DFT results

Crystal; Symmetry; Theory; Result
SrMgIn; C2/m; r²SCAN; "interband ε2 (0.5 eV) 36; interband ε2 (0.75 eV) 38; interband ε2 (1 eV) 24; interband ε2 (1.25 eV) 25; interband ε2 (1.5 eV) 30; interband ε2 (2 eV) 17"
Pd7Al2Sn; I4/mmm; r²SCAN; "interband ε2 (3 eV) 10; interband ε2 (5 eV) 5.2"
Ta5Rh; Cmmm; r²SCAN; "interband ε2 (0.5 eV) 98; interband ε2 (0.75 eV) 81; interband ε2 (1 eV) 59; interband ε2 (1.25 eV) 45; interband ε2 (1.5 eV) 34; interband ε2 (2 eV) 23"
LaNi6Si4; P-6m2; r²SCAN; "interband ε2 (3 eV) 13; interband ε2 (5 eV) 10"
V6SnAs; Pm-3; r²SCAN; "interband ε2 (0.5 eV) 65; interband ε2 (0.75 eV) 51; interband ε2 (1 eV) 46; interband ε2 (1.25 eV) 45; interband ε2 (1.5 eV) 34; interband ε2 (2 eV) 31"
Mg2Ag7Zn2; Imm2; r²SCAN; "interband ε2 (0.5 eV) 106; interband ε2 (0.75 eV) 56; interband ε2 (1 eV) 53; interband ε2 (1.25 eV) 29; interband ε2 (1.5 eV) 15; interband ε2 (2 eV) 6.2"
LaRh2B2N; I4/mmm; r²SCAN; "interband ε2 (0.5 eV) 3.2; interband ε2 (0.75 eV) 4.9; interband ε2 (1 eV) 4.8; interband ε2 (1.25 eV) 5.4; interband ε2 (1.5 eV) 11; interband ε2 (2 eV) 17"
Nb6RhIr; Pm-3; r²SCAN; "interband ε2 (0.5 eV) 100; interband ε2 (0.75 eV) 80; interband ε2 (1 eV) 64; interband ε2 (1.25 eV) 50; interband ε2 (1.5 eV) 51; interband ε2 (2 eV) 36"